Computed values

## NaCl-type CsH, ion: H, by: vacancy
the learned potential PET-MAD (on structures that it relaxed and DFT didn't) results
activation energy for H vacancy hopping (machine-learned force field): 0.35 eV
MLIP migration energy for three-dimensional vacancy-mediated H diffusion: 0.35 eV